r²SCAN predicts that Cu1 La1 Te1 (Pnma) has a density of 6.59 g/cm³, a cohesive energy of 4.35 eV/atom and a states at Fermi level of 0.092 per eV per atom. optB86b-vdW predicts that I4 Mo3 Se4 W1 (R3m) has a net moment of 0.00 μB per atom. PBEsol+U+V (U and V by linear response) gives F12 Ni5 (Cmmm) (element: Ni) a largest moment of an atom by PBEsol+U+V of 1.73 μB. r²SCAN gives double perovskite Ca₂MgTeO₆ a density of 4.67 g/cm³, an energy above competing phases of -24 meV/atom and a cohesive energy of 5.07 eV/atom.